Within PBE0-D3(BJ)//ωB97X-D3(BJ), the product complex for the gas-phase ligand-exchange reaction TiF4 + SiCl(CH3)3 → TiClF3 + SiF(CH3)3 (total electron spin 0) (remark: not checked against measurements) is found to have a H(298 K) − ΣH(free reactants, 298 K) of -37.9 kJ mol⁻¹. A vacancy–Be defect pair (V_N–Be_Ga) in GaN (net magnetization 1 μB (q = +1), 0 μB (q = 0)) was studied in DD-r²SCAN + one-dimensional multiphonon theory with HSE06 coupling (remark: one charge is never the lowest (negative U); from an extrapolated curve; other routes probably dominate; such values missed their lab check badly, and real capture can be far faster), where its direct multiphonon hole capture cross-section at 300 K, charge state 0 equals 4.5e-17 cm². Within ωB97M-V/SMD//B3LYP-D4 with no outer waters, aqueous-phase [TiF2(OH)(H2O)3] (octahedral, S = 1/2) is found to have an energy of the highest occupied molecular orbital of -7.745 eV, an energy of the lowest unoccupied molecular orbital (which may be diffuse) of 0.548 eV, a continuum-model energy of solvation of -163.4 kJ mol⁻¹ and a total dipole μ_tot of 8.45 D. Within DFT-r2SCAN, C_As substitutional defect at a 30° Shockley partial with Al core in AlAs [F-43m, no. 216] (Burgers vector 1/6⟨112⟩, line along ⟨110⟩, glide plane (111), core structure: glide set, with its core atoms paired along the line, one defect per 16.1 Å of line) (remark: this method missed its lab check in Si; includes the potential of a charged line, which depends on the cell) is found to have a binding energy to the dislocation (positive = attractive) for a mid-gap Fermi level, charge state +1 at the core and -1 in the bulk of 0.56 eV and a binding energy to the dislocation in charge state -1 (positive = attractive) of 0.15 eV. The reaction Mn(OCH3)2* → Mn vacancy + Mn(OCH3)2(g) at a top Mn atom (originally bonded to 5 Cl) on MnCl2(10-14) (1.58 nm² surface cell) was studied in ωB97M-V//r²SCAN+rVV10 (remark: not checked against measurements), where its energy cost of releasing the etch product from the surface into the gas phase equals 4.02 eV. Within rev-vdW-DF2, Ti in place of one Mo atom 2.3 Å below the Mo/Si-terminated tetragonal MoSi2(110) surface (remark: this method missed its lab check on pure metals) is found to have an E_f(Ti_Mo) with respect to solid Ti and Mo of 0.18 eV and an impurity segregation energy, E(this site) − E(same site type 4.6 Å deep) of -0.07 eV. Within binary-encounter-Bethe (BEB) theory on G0W0 levels//ωB97X-D3(BJ), gaseous Ga(vinyl)3 (name: trivinylgallium) (remark: not checked against measurements) is found to have an electron kinetic energy at the ionisation cross-section peak (E_peak) of 72 eV. gaseous SiHBrI2 (name: bromodiiodosilane) was studied in binary-encounter-Bethe (BEB) theory on G0W0 levels//ωB97X-D3(BJ) (remark: not checked against measurements), where its electron kinetic energy at the ionisation cross-section peak (E_peak) equals 56 eV.